Simulation summary

Q: What does r2SCAN+D3(BJ) give for H4MnSOCl2 (space group C2)?
A: The net magnetization is 0.56 μB/atom.

Task: estimate the HSE12 result for a (010)-oriented slab of PtPd4Bi (about 8 Å thick, orientation given in the ordered crystal's axes, with nickel in place of the outermost palladium).
Answer: net magnetization 0.37 μB/atom